Simulation summary

Arsenic dissolved at low concentration in C2 Si1 Ta4 [Cmcm] was studied in DFT (r2SCAN), where its enthalpy of dissolution per As atom equals 0.46 eV, its enthalpy of solution of As at saturation equals 0.94 eV and its misfit volume of As equals 1.9 Å^3.